Computed values

We ran r2SCAN+rVV10 on C2H3K2O5P [P21/c] (temperature: 300 K) and found that its heat-capacity-weighted relative anharmonic linewidth (% of phonon frequency) is 3.8.
We ran DFT-r2SCAN on the 193Ir Mössbauer resonance in ZnIrHf2 [P4/mmm] and found that its Mössbauer quadrupole splitting of iridium is -2.51 mm/s, its V_zz at the Ir nucleus is -16.3 ×10²¹ V/m² and its EFG asymmetry parameter η at the Ir site is 0.00.